Computed values

Crystal  Symmetry  Case  Method  Remark  Result
rhombohedral Zn<sub>2</sub>Hg<sub>2</sub>CdSe<sub>5</sub>  R3m  -  Stillinger-Weber (force field)  -  single-crystal elastic constant C44 20.10 GPa; Hill-averaged Poisson ratio 0.314; polycrystalline longitudinal elastic wave velocity v<sub>l</sub> 3.685 km s⁻¹; aggregate shear-wave velocity V<sub>S</sub> 1.917 km s⁻¹; θ<sub>D</sub> from elastic constants 216.4 K
hexagonal LiSrSb  P6<sub>3</sub>/mmc  -  MACE-MPA-0 (machine-learned potential)  -  single-crystal elastic constant C44 31.94 GPa; Hill-averaged Poisson ratio 0.191; polycrystalline longitudinal elastic wave velocity v<sub>l</sub> 4.194 km s⁻¹; aggregate shear-wave velocity V<sub>S</sub> 2.593 km s⁻¹; θ<sub>D</sub> from elastic constants 280.9 K
rhombohedral Al<sub>7</sub>P<sub>2</sub>As<sub>2</sub>Sb<sub>3</sub>  R3m  -  MACE-MPA-0 (machine-learned potential)  -  single-crystal elastic constant C44 26.77 GPa; Hill-averaged Poisson ratio 0.313; Vickers hardness predicted by an empirical model 4.433 GPa; polycrystalline longitudinal elastic wave velocity v<sub>l</sub> 5.446 km s⁻¹; aggregate shear-wave velocity V<sub>S</sub> 2.841 km s⁻¹; θ<sub>D</sub> from elastic constants 323.8 K
rhombohedral Ga<sub>6</sub>C<sub>3</sub>N<sub>2</sub>  R-3m  -  MACE-MPA-0 (machine-learned potential)  -  single-crystal elastic constant C44 58.53 GPa; Hill-averaged Poisson ratio 0.288; polycrystalline longitudinal elastic wave velocity v<sub>l</sub> 6.177 km s⁻¹; aggregate shear-wave velocity V<sub>S</sub> 3.370 km s⁻¹; θ<sub>D</sub> from elastic constants 488.0 K
tetragonal Co<sub>3</sub>Ag<sub>2</sub>  I4/mmm  -  PET-OMat-S (machine-learned potential)  -  single-crystal elastic constant C44 60.70 GPa; Hill-averaged Poisson ratio 0.366; polycrystalline longitudinal elastic wave velocity v<sub>l</sub> 4.182 km s⁻¹; aggregate shear-wave velocity V<sub>S</sub> 1.920 km s⁻¹; θ<sub>D</sub> from elastic constants 268.9 K
tetragonal Pb<sub>2</sub>Ag<sub>2</sub>Y  I4/mmm  -  PET-OMAD-S (machine-learned potential)  -  single-crystal elastic constant C44 7.19 GPa; Hill-averaged Poisson ratio 0.428; polycrystalline longitudinal elastic wave velocity v<sub>l</sub> 2.801 km s⁻¹; aggregate shear-wave velocity V<sub>S</sub> 0.992 km s⁻¹; θ<sub>D</sub> from elastic constants 115.8 K
rhombohedral ZnW<sub>2</sub>C  R-3m  -  SevenNet-0 (machine-learned potential)  doubtful: it relaxed to a cell whose proportions differ from the given one's by over 8%  single-crystal elastic constant C44 43.57 GPa; Hill-averaged Poisson ratio 0.389; polycrystalline longitudinal elastic wave velocity v<sub>l</sub> 5.040 km s⁻¹; aggregate shear-wave velocity V<sub>S</sub> 2.152 km s⁻¹; θ<sub>D</sub> from elastic constants 304.4 K
Cu3Au-type Ir<sub>3</sub>Zr  -  at p = 2 GPa  BEEF-vdW  -  single-crystal elastic constant C44 201.1 GPa; Hill-averaged Poisson ratio 0.259; polycrystalline longitudinal elastic wave velocity v<sub>l</sub> 5.178 km s⁻¹; aggregate shear-wave velocity V<sub>S</sub> 2.954 km s⁻¹; θ<sub>D</sub> from elastic constants 389.9 K
rhombohedral SnVO<sub>2</sub>  R-3m  -  MACE-MPA-0 (machine-learned potential)  doubtful: the cell is unstable against strain in DFT  single-crystal elastic constant C44 37.98 GPa; Hill-averaged Poisson ratio 0.317; polycrystalline longitudinal elastic wave velocity v<sub>l</sub> 5.629 km s⁻¹; aggregate shear-wave velocity V<sub>S</sub> 2.916 km s⁻¹; θ<sub>D</sub> from elastic constants 402.1 K
tetragonal SnGeSe<sub>2</sub>  P4/mmm  -  SevenNet-l3i5 (machine-learned potential)  -  single-crystal elastic constant C44 16.38 GPa; Hill-averaged Poisson ratio 0.274; polycrystalline longitudinal elastic wave velocity v<sub>l</sub> 4.011 km s⁻¹; aggregate shear-wave velocity V<sub>S</sub> 2.237 km s⁻¹; θ<sub>D</sub> from elastic constants 251.9 K
trigonal SnHf<sub>4</sub>S<sub>7</sub>Se<sub>3</sub>  P3m1  -  PET-OMAD-S+D3(BJ) (machine-learned potential)  -  single-crystal elastic constant C44 18.57 GPa; Hill-averaged Poisson ratio 0.222
Sn2ZrO4  P42/mbc  -  PBEsol  -  single-crystal elastic constant C44 20.81 GPa